Calculated properties

With PBEsol+DMFT, we obtain for TiAuAl (No. 216) a largest persistent d-electron local moment in the paramagnet of 0.070 μB and a maximum equal-time d-shell moment of 1.638 μB.